DFT results

According to DFT-r2SCAN, Cu2Ga3Sr2 (C2/m) has a nearest neighbours (Cu–Ga) of 2.49 Å, a nearest neighbours (Ga–Ga) of 2.50 Å and a nearest neighbours (Sr–Cu) of 3.13 Å.